First-principles data

Cd3S2Se [R3] by DFT-PBEsol → conduction-band effective mass 0.09 m_0
Pb3Zn2SeTe4 [C2/m], +1.6% uniaxial deformation along [100] by DFT-PBE → calculated minimum direct energy gap 0.409 eV